| crystal | method | remark | ΔG of adsorption at 200 °C and a pressure of 10 Pa, harmonic adsorbate model [eV] | ΔG of adsorption at 300 °C and a pressure of 10 Pa, harmonic adsorbate model [eV] | ΔG of adsorption at 400 °C and a pressure of 10 Pa, harmonic adsorbate model [eV] |
|---|---|---|---|---|---|
| Al(CH3)2F adsorbed on Al/Co-terminated CoAl(110) | rev-vdW-DF2 | this method missed its lab check on binding energies; some starts fell apart, so it may be short-lived | 0.07 | 0.33 | 0.60 |